Calculated properties

VW₂CN₂ (P6̄m2), Zr(W), 1 in 8; HSE06; near-Fermi-level density of states (DOS, window half-width ≈ 0.4 eV): 0.155 states/eV per atom
V2MoSe6 (P-1), Ta substituting for Mo, 1 in 4; r²SCAN+D3(BJ); near-Fermi-level density of states (DOS, window half-width ≈ 0.4 eV): 0.449 states/eV per atom
CuSn2Sb3 (Cc), In substituting for Sn (site 2 of 2), 1 in 12; optB88-vdW; near-Fermi-level density of states (DOS, window half-width ≈ 0.4 eV): 0.229 states/eV per atom
Ti₄Nb₃Pd (Pmmm), neutral Ti(Nb) (8-fold site), 32-atom cell; r2SCAN; near-Fermi-level density of states (DOS, window half-width ≈ 0.4 eV): 1.335 states/eV per atom
RuRh2Ga3 (P-3m1), neutral Rh vacancy (site 3 of 3), 36-atom cell; rev-vdW-DF2; near-Fermi-level density of states (DOS, window half-width ≈ 0.4 eV): 0.332 states/eV per atom
titanium monosulphide (P6̄m2), Mo(Ti), 1 in 18; r2SCAN; near-Fermi-level density of states (DOS, window half-width ≈ 0.4 eV): 0.351 states/eV per atom
FeCo₄Ni₄ (I4/mmm), Pt(Ni), 1 in 12; PBEsol; near-Fermi-level density of states (DOS, window half-width ≈ 0.4 eV): 1.102 states/eV per atom; near-EF spin polarization: -54.72 %; M_tot per cell: 34.5 μB; largest local spin magnetic moment μ_spin: 2.622 μB
CaMg₄Ge₃ (P4/mmm); PBEsol; near-Fermi-level density of states (DOS, window half-width ≈ 0.4 eV): 0.223 states/eV per atom
NiAs-type titanium(II) selenide, Ir(Ti), 1 in 18; PBEsol; near-Fermi-level density of states (DOS, window half-width ≈ 0.4 eV): 0.684 states/eV per atom
Hf₂Ti₃Si₄ (P2₁/c), Zr(Hf), 1 in 8; r2SCAN; near-Fermi-level density of states (DOS, window half-width ≈ 0.4 eV): 0.558 states/eV per atom
RuFeIr₄ (Pmmm), neutral V(Ir) (next to 1 Fe, 7 Ir and 4 Ru), 36-atom cell; HSE06; near-Fermi-level density of states (DOS, window half-width ≈ 0.4 eV): 0.679 states/eV per atom; near-EF spin polarization: -3.63 %; largest local spin magnetic moment μ_spin: 3.538 μB
γ-pentaniobium trisilicide, As(Nb) (8-fold site), 1 in 20; HISS; near-Fermi-level density of states (DOS, window half-width ≈ 0.4 eV): 0.475 states/eV per atom
Mn₂AlCoC₄ (C2); PBEsol; near-Fermi-level density of states (DOS, window half-width ≈ 0.4 eV): 0.637 states/eV per atom; near-EF spin polarization: -6.57 %; largest local spin magnetic moment μ_spin: 0.613 μB
TaPd₂ (Immm); r²SCAN+SOC; near-Fermi-level density of states (DOS, window half-width ≈ 0.4 eV): 0.560 states/eV per atom
CaAgCu₄ (F4̄3m); r2SCAN; near-Fermi-level density of states (DOS, window half-width ≈ 0.4 eV): 0.397 states/eV per atom
Zr₅TaC₂N₄ (P6̄m2), neutral V(N) (6-fold site), 48-atom cell; r2SCAN; near-Fermi-level density of states (DOS, window half-width ≈ 0.4 eV): 0.256 states/eV per atom
Hf₂Se₃Te (P3m1); HSE06+D3(BJ); near-Fermi-level density of states (DOS, window half-width ≈ 0.4 eV): 0.122 states/eV per atom
Ti₃TaAl₈ (Amm2), neutral V(Ti) (site 2 of 3), 36-atom cell; HSE06; near-Fermi-level density of states (DOS, window half-width ≈ 0.4 eV): 0.311 states/eV per atom
CrNi₇ (Fm3̄m); BEEF-vdW; near-Fermi-level density of states (DOS, window half-width ≈ 0.4 eV): 1.520 states/eV per atom; near-EF spin polarization: -10.85 %; largest local spin magnetic moment μ_spin: 2.131 μB
HfTiC₂ (P4/nmm), neutral V(C) (next to 1 Hf and 5 Ti), 32-atom cell; OFR2; near-Fermi-level density of states (DOS, window half-width ≈ 0.4 eV): 0.218 states/eV per atom
La₄GeTe₃ (Cmmm); HISS; near-Fermi-level density of states (DOS, window half-width ≈ 0.4 eV): 0.348 states/eV per atom
Ca₂MgZn₄Al₃ (C222), Ge(Al) (5-fold site), 1 in 9; HSE03; near-Fermi-level density of states (DOS, window half-width ≈ 0.4 eV): 0.353 states/eV per atom
Ti₂B₃ (Cmcm), neutral Bᵢ, 50-atom cell; optPBE-vdW; near-Fermi-level density of states (DOS, window half-width ≈ 0.4 eV): 0.322 states/eV per atom
Mg₂ScPd (Cmcm), Ta(Sc), 1 in 6; HSE06; near-Fermi-level density of states (DOS, window half-width ≈ 0.4 eV): 0.522 states/eV per atom